Computed values

GaN, defect pair of Sc incorporated on the Ga sublattice and a Ga monovacancy, total magnetic moment 2 μB for q = +1 and 3 μB for q = 0 by r²SCAN (remark: may be a broken-symmetry spin state; the spin is unsure; the pair isn't bound at some charges; one charge would lose its carrier to a band; such values missed their lab check) => Franck–Condon relaxation energy in charge state +1 after a vertical transition from charge state 0 0.31 eV, Huang–Rhys factor in charge state +1, starting from the geometry of charge state 0 6.9, effective vibrational energy ħΩ of the charge +1 state along the +1/0 configuration coordinate 31 meV, Franck–Condon relaxation energy in charge state 0 after a vertical transition from charge state +1 0.31 eV, Huang–Rhys factor in charge state 0, starting from the geometry of charge state +1 7.0, effective vibrational energy ħΩ of the charge 0 state along the +1/0 configuration coordinate 30 meV
cerium-doped HfO2, monoclinic P21/c polymorph, 6.25% cation-site doping, epitaxial constraint: polar phase (111), biaxial strain 0%, orientation of lowest energy for this phase, 1 SQS, Hf30Ce2O64 by PBEsol (remark: not checked against measurements; the monoclinic phase is strongly distorted) => mean static k value at fixed strain 31.6, ε_zz(0) at fixed strain, z along the film normal, long axis ≈55° and twofold axis ≈55° from z, z within its acute angle 25.0, average high-frequency dielectric constant ε_∞ 5.11, smallest principal value of ε_r^S (static) 17.4, middle eigenvalue of the static dielectric tensor at fixed strain 25.4, ε_max^S (static, largest principal value) 52.0
gaseous Mg(SMe)2 by PBE0-D3(BJ) => μ 1.61 D, highest occupied molecular orbital eigenvalue, ε_HOMO -6.59 eV, calculated frontier orbital energy gap 5.28 eV, zero-point energy (ZPE) 203.8 kJ/mol, molar entropy under standard conditions of pressure, 298 K 398 J/(mol K), wavenumber of the strongest IR-active mode in the harmonic approximation 552 cm^-1
Si28B6P4O75 model of BPSG with three B and two P for every 14 Si, reaction P=O + HF → P(F)-OH of one molecule with one P=O bond, for one 1.45 Å bond taken as typical, with the attacked P fourfold coordinated by O at 1.45, 1.54, 1.57 and 1.60 Å and the doubly bonded O 1-fold coordinated by P by r2SCAN on r2SCAN+rVV10 geometries (remark: the same calculation in r2SCAN+rVV10 missed its lab check on reaction energies; the glass is a bond-switching model) => overall reaction energy from the free gas molecule and guest-free glass to the product (negative if downhill) -0.06 eV
amorphous HfSiO4 network, reaction Hf-O + NH3 → Hf-NH2 + H-O of one molecule with one Hf-O bond, one 1.97 Å bond screened for low saddle-point and product energies, nearest neighbours 6 O for the attacked Hf and 2 Hf for the leaving O, whose bond angle is 107° by PBE0-D3(BJ) on r2SCAN+rVV10 geometries (remark: barely checked against measurements; a learned potential made the glass; other bonds change too; probably about 0.2 eV too low, to judge by coupled cluster on molecules; the search is unsure in glasses with a metal; includes the molecule's move from another atom, where it may react more easily; the attacked bond doesn't fully break) => reaction barrier measured from the molecule's most stable state beside the bond 1.78 eV
the gas-phase dissociative electron attachment e⁻ + Ru(PhEt)(cod) → Ru(cod)⁻ + PhEt, PhEt: ethylbenzene, cod: 1,5-cyclooctadiene by PBE0-D3(BJ)//ωB97X-D3(BJ) (remark: not checked against measurements) => thermochemical threshold E_th(0 K) 2.37 eV
amorphous InGaZnO4 of low density (4.75 g/cm³), O atom (neighbours Zn at 1.99 Å (which has 3 O), Zn at 2.05 Å (3 O), In at 2.16 Å (5 O), In at 2.17 Å (5 O); 2.8 Å from the defect) at an O vacancy (charge 0; the missing O was bonded to 1 In and 3 Zn; nearest metals Zn at 1.6 Å, In at 1.6 Å, Zn at 2.3 Å, Zn at 3.0 Å and Zn at 3.1 Å) by LAK with a full core hole on r2SCAN geometries (remark: such values missed their lab check; a learned potential made the glass; includes a lasting rearrangement of the glass) => change in oxygen K-edge X-ray absorption onset energy from that of the same atom without the defect 0.22 eV, shift in the center of gravity of the O K-edge absorption relative to the same atom without the defect 0.15 eV
amorphous form of Ga2O3, H atom (neighbours Ga at 1.65 Å (which has 5 O), Ga at 1.81 Å (3 O); nearest O at 2.45 and 2.54 Å) at an O vacancy holding one H (charge 0; as H on metal; the missing O was bonded to 3 Ga; nearest metals Ga at 1.7 Å, Ga at 1.8 Å, Ga at 1.9 Å, Ga at 3.3 Å and Ga at 3.3 Å) by LAK on r2SCAN geometries (remark: not checked against measurements; a learned potential made the glass; this form is never the stable one in HSE06) => ¹H Fermi contact hyperfine coupling 91 MHz, A_min(¹H) (hyperfine principal value of smallest magnitude) 82.0 MHz, intermediate-magnitude principal value of the ¹H hyperfine tensor 86.0 MHz, principal ¹H hyperfine coupling constant of greatest magnitude 104 MHz
gas-phase dissociation Mo(O)Et⁻ → MoEt⁻ + O by ωB97M-V//ωB97X-D3(BJ) (remark: not checked against measurements; a ground state's spin is unsure) => dissociation energy at 0 K 6.49 eV
O in place of one Ir atom 3.8 Å below the Ir(100) surface, O relaxes off the site by rev-vdW-DF2 (remark: this method missed its lab check on pure metals; the real surface reconstructs, unlike this one) => ΔE for host + H2O(g) → host with O replacing one Ir + H2(g) + Ir(s) 4.35 eV
gas-phase reaction [Ti(OH)4]2 → 2 Ti(OH)4 by ωB97M(2)//PBE0-D3(BJ) (remark: not checked against measurements) => enthalpy of dissociation at 298 K 91.1 kJ/mol
Si(111) with one H on each top Si atom, etch step F2(g) → F (on a further Si) + F (on the site's own Si), with the surface's Si-Si (the named bond) and Si-Si parted (the first reaction of F2 near the Si-Si back bond of (*Si)2SiF2; once the site has reacted with 1 HF), 1.15 nm² supercell by HSE06-D3(BJ)//r2SCAN+rVV10 with a ωB97M-V cluster correction (remark: not checked against measurements) => adsorption energy of the unreacted molecule (negative = exothermic) -0.07 eV
zinc-blende ZnSe (space group F-43m), interstitial Fe by r2SCAN with HSE06 band edges (remark: a lower state may be missing; a further charge may be stable) => highest stable defect charge state 2 e, lowest stable net charge 0.00 e
amorphous oxide with a metal composition of In:Ga:Zn = 2:1:1, Ga atom (bonded to 4 O; 3.97 Å from the defect) at an O vacancy holding one H (charge +1; as H on metal; the missing O was bonded to 2 In, 1 Ga and 1 Zn; nearest metals In at 2.1 Å, Zn at 2.2 Å, In at 2.2 Å, Ga at 2.5 Å and Zn at 3.0 Å) by r²SCAN (remark: such values missed their lab check; a learned potential made the glass; the sign means little, as η is near 1) => ⁷¹Ga quadrupole coupling C_Q (eQV_zz/h) 20.2 MHz, asymmetry parameter η of the electric field gradient tensor 0.94
SiO2 (amorphous, 4.1 surface F per nm²), reaction RuO4 → RuO4 (which only trades O with the surface, and is left with no bond to it), cell footprint 1.45 nm², gas pressure set to 10 Pa by transition-state theory on r2SCAN+rVV10 (remark: this method missed its lab check on sticking probabilities; a product has no bond to the surface, and might desorb; one patch of a glass that a learned potential made; other bonds change too; the slab has a lower form; with estimated vibrations) => log10(r_net / s⁻¹) per site at 150 °C, competing reactions neglected -22.4, log10(r_net / s⁻¹) per site at 250 °C, competing reactions neglected -18.1, log10(r_net / s⁻¹) per site at 350 °C, competing reactions neglected -15.2, log10(r_net / s⁻¹) per site at 450 °C, competing reactions neglected -13.1
monoclinic HfO2 (space group P21/c), Mn on Hf's site, net spin 5 μB at charge +2 and 4 μB at charge +1 by HISS (remark: the spin is unsure; such values missed their lab check) => classical (Franck-Condon) emission energy for radiative electron capture at charge +2 4.52 eV
AlHCl2 adspecies on the Al termination of RuAl(100) by r2SCAN+rVV10//rev-vdW-DF2 (remark: the same calculation in rev-vdW-DF2 missed its lab check) => adsorption energy E_ads (negative = bound) -2.74 eV, formation energy E_f with respect to solid aluminum and gaseous HCl and H2 -4.42 eV
Hf2Si (space group I4/mcm), r2SCAN structure by PBEsol => (ρ₀λ)_a, constant mean free path 29.9 ×10⁻¹⁶ Ω m², ρλ along the c axis at constant λ 11.0 ×10⁻¹⁶ Ω m², ρ×λ figure of merit (constant mean free path, from the isotropic average of the conductivity tensor) 19.0 ×10⁻¹⁶ Ω m²
gas-phase reaction SnH3(NiPr2) → SnH4 + iPrN=CMe2 by PBE0-D3(BJ) (remark: not checked against measurements) => ΔH‡_298K for a single step 230.4 kJ/mol, single-step entropy of activation, ΔS‡, at 298 K and 1 bar -4 J/(mol K)
gaseous MoOCl(OEt)⁻, doublet, anion of: chloro(ethoxo)oxomolybdenum by PBE0-D3(BJ)//ωB97X-D3(BJ) => electronic energy difference E(quartet) − E(doublet) 0.14 eV
the reaction AlH* → Al* + H* on Ru(0001) by rev-vdW-DF2 => Al–H distance in the transition state, breaking bond 2.38 Å, TS imaginary mode frequency with a frozen slab (absolute value) 425 cm^-1, Q_ads^TS (Bader, net) 0.90 e
pair of neutral Al and Au atoms in vacuum, lowest state found, head-on (180° c.m. scattering), c.m. energies by scalar-relativistic Hartree-Fock (remark: not checked against measurements) => apsis of the collision at 1000 eV 0.568 Å, apsis of the collision at 3000 eV 0.3955 Å
hexafluorobutadiene adsorbed on hydroxylated wurtzite ZnO(10-10), with 3.0 terminal OH, 3.0 bridging OH and 3.0 H2O per nm², coverage 0.75 × 10¹⁴ cm⁻², molecular state by r2SCAN+rVV10 (remark: not checked against measurements; at best metastable, as a reacted form is lower in r2SCAN+rVV10) => adsorption energy (negative if bound) -0.55 eV
gas-phase dissociative ionization e⁻ + CH2=CMeCOOMe → CH3C(CH2)CO2⁺ (as loosely held pieces) + CH3 + 2 e⁻, parent molecule: methyl methacrylate by B2GP-PLYP-D3(BJ)//ωB97X-D3(BJ) (remark: this method's mean absolute error is over its lab check's limit) => thermochemical threshold E_th(0 K) 12.63 eV